Computed values

With r2SCAN+rVV10, we obtain for the reaction Si-Si + H2S → Si-SH + H-Si of one molecule with one Si-Si bond in a-Si:H (10% H, H₁₂Si₁₀₈ cell) (at one 2.41 Å bond picked as typical, with the attacked Si bonded to 4 Si, and the leaving Si to 4 Si at angles of 90°, 107° and 118° to the bond, with the molecule beside it, before it reacts) (remark: a learned potential made the glass) a distance from the attacked Si to the leaving Si of 2.42 Å, a distance from the attacked Si to the molecule's S of 3.76 Å, a distance from the molecule's S to the transferred H of 1.37 Å and a distance from the leaving Si to the transferred H of 4.36 Å. Calculations on the reaction Si-Si + HCl → Si-Cl + H-Si of one molecule with one Si-Si bond in amorphous SiOₓ with x = 1.5 (modelled as Si44O66) (at one 2.3 Å bond picked for a low transition state, with the attacked Si bonded to 2 O and 2 Si, and the leaving Si to 3 O and 1 Si at angles of 107°, 108° and 116° to the bond, in the product) with r2SCAN+rVV10 (remark: the glass is a bond-switching model) yield a distance from the attacked Si to the leaving Si of 3.47 Å, a distance from the attacked Si to the molecule's Cl of 2.08 Å, a distance from the molecule's Cl to the transferred H of 2.63 Å and a distance from the leaving Si to the transferred H of 1.45 Å.